Computed values

aqueous F⁻ attack on cluster-modeled low-k organosilicate (Si(CH₃)₃-CH₃) with Si-C bond rupture, 3 further explicit waters, etchant at 1 mol/L, direct path with no adduct by r²SCAN-D4/SMD//B3LYP-D4 (remark: this method missed its lab check; the change with temperature is unreliable; B3LYP-D4 and ωB97M-V disagree, so the saddle may be misplaced) → log10 of the Eyring rate constant per bond (s⁻¹) at 80 °C and 1 M etchant -16.4
the aqueous cleavage of the In-O bond of In(OH)2(H2O)-OSi(OH)3 (a cluster model of a silicate of In) by acid hydrolysis with H3O⁺, 3 further explicit waters, etchant at 1 mol/L, hydrolysis by PBE0-D3(BJ)/SMD//B3LYP-D4 (remark: this method missed its lab check; the change with temperature is unreliable; the metal has fewer neighbors than in many solids, so may react far more easily than its film; the metal may hold too few waters; ωB97M-V's barriers on metals are below measured ones; forms with a further bridge, which can be much lower, were left out) → log10 of the Eyring rate constant per bond (s⁻¹) at 80 °C and 1 M etchant 7.3, log10 of the Eyring rate constant per bond (s⁻¹) at 160 °C and 1 M etchant 8.2
aqueous-phase F⁻ attack that cleaves the Si–N bond of the SiN_x model cluster Si(NH₂)₃-NHSi(OH)₃, 3 further explicit waters, etchant at 1 mol/L, associative path by r²SCAN-D4/SMD//B3LYP-D4 (remark: this method missed its lab check; the change with temperature is unreliable; ωB97M-V's Si-N barriers are far below those from measured etch rates) → log10 of the Eyring rate constant per bond (s⁻¹) at 80 °C and 1 M etchant 4.7
F⁻-induced Si–Ge bond scission in the SiGe model cluster SiH₂(OH)-Ge(SiH₃)₃ in water, 3 further explicit waters, etchant at 1 mol/L, associative path by LC-ωPBE-D3(BJ)/SMD//B3LYP-D4 (remark: this method missed its lab check; the change with temperature is unreliable; ωB97M-V's barriers for Ge and SiGe are far above those from measured etch rates) → log10 of the Eyring rate constant per bond (s⁻¹) at 80 °C and 1 M etchant 1.9